Simulation summary

PBEsol gives the (010) surface of HfW2TiO8 (Cmmm) (6.9 Å film) a vacuum work function of 5.10 eV. revPBE predicts that Ga substituting for Sb in rock salt SbSn (Fm-3m) (1/16 substitution) has a density of electronic states g(E) within roughly 0.4 eV on either side of the Fermi level of 0.459 states/eV per atom. Experiment gives the (110) surface of ZnSe (F-43m) a surface energy of 0.6 J/m² ((110) face, fracture energy, fracture experiments). PBEsol gives the (110) surface plane of zinc selenide (ZnSe) (8.0 Å thick film) a surface formation energy of 0.41 J m⁻². PBE predicts that NaLiNb2O6 (R3) has a computed max. energy gap near E<sub>F</sub> of 3.235 eV and a computed highest occupied to lowest unoccupied eigenvalue gap of 3.235 eV. MEAM (force field) gives the Fe-Co-Ni compound Fe<sub>2</sub>CoNi (P4/mmm) (remark: doubtful: the cell is unstable against strain in DFT) a G<sub>VRH</sub> of 57.40 GPa, an E<sub>VRH</sub> of 156.9 GPa, a C11 of 211.6 GPa, a C12 of 191.9 GPa, a C13 of 183.5 GPa and a C33 of 226.6 GPa. PET-MAD-S 1.6 (machine-learned potential) gives the (11-20) surface plane of vanadium tantalum carbide (VTaC<sub>2</sub>) (R-3m) (9.2 Å thick film) a surface formation energy of 3.50 J m⁻². PBE predicts that the (010) surface plane of scandium tantalum niobium oxide (Sc<sub>2</sub>TaNbO<sub>8</sub>) (Cmmm) (10.4 Å thick film) has a computed smallest direct gap of 2.004 eV. PBE gives neutral Cu in an interstitial position in calcium fluoride (CaF<sub>2</sub>) (I4/mmm) (in-plane strain: +1% biaxial, plane: (001), cell size: 24 atoms, μ_Ca at the Ca-rich limit) a formation energy E<sub>f</sub> of 5.15 eV. PBEsol gives Li substituting for Ga in AuGaAl (I-4m2) (under +4.5% of biaxial strain in the (001) plane, 1 in 8) a ΔE<sub>sub</sub> of -0.15 eV. PBE0 gives ordered Mg<sub>0.5</sub>Cd<sub>0.5</sub>O (Pm) a computed energy band gap of 2.76 eV. r2SCAN+D3(BJ) predicts that the (110) surface of 3C-SiC (F-43m) (9.2 Å film, hydrogen-capped) (remark: doubtful: it includes the strain energy of another functional's geometry) has a γ (relative to bulk and molecular H<sub>2</sub>) of 0.137 J m⁻². revTPSS predicts that the neutral As vacancy in lautite (AsCuS) (supercell of 24 atoms) has a density of electronic states g(E) within roughly 0.4 eV on either side of the Fermi level of 0.289 states/eV per atom. MACE-MPA-0 (machine-learned potential) predicts that the (110) surface of MnP-type NiSi (Pnma) (7.0 Å film) has a surface formation energy of 1.85 J m⁻². PBE gives the (100) surface of Ag3In (C2/m) (10.1 Å film) a surface formation energy of 0.54 J m⁻². PBE+D3(BJ) gives an isolated sheet of ordered NiSe<sub>0.5</sub>Te<sub>0.5</sub> (P4mm) (2-layer) a density of electronic states g(E) within roughly 0.2 eV on either side of the Fermi level of 1.075 states/eV per atom. PBEsol predicts that CeCu2SiGe (I4mm) has a lattice constant a of 4.068 Å, a c-axis lattice parameter of 9.839 Å, a crystallographic density D<sub>x</sub> of 7.503 g/cc, a mean nearest-neighbor separation of 2.516 Å and a shortest nearest-neighbor distance of 2.356 Å.